DFT results

La3CuN3 in P4/mmm by DFT-HSE06 → density of states within about 0.2 eV of the Fermi level 0.181 states/eV per atom
CdCo2O3 in P3m1 by DFT-PBEsol (remark: not the ground state) → density of states within about 0.2 eV of the Fermi level 0.744 states/eV per atom, spin polarisation near the Fermi level -73.00 %, shear modulus (Hill average) 14.53 GPa, Young's modulus (Hill average) 42.01 GPa, elastic constant C11 157.9 GPa, elastic constant C12 123.9 GPa
Ta2SiGe3 in Cm, monoclinic by DFT-r2SCAN → density of states within about 0.2 eV of the Fermi level 0.258 states/eV per atom, Drude plasma energy (mean over directions) 5.711 eV, resistivity times mean free path, ρλ (mean over directions) 13.78 10⁻¹⁶ Ω m²
YRu2Cu2C in P4/mmm, on the lattice of YRu2Zn2C by r²SCAN+SOC → density of states within about 0.2 eV of the Fermi level 0.753 states/eV per atom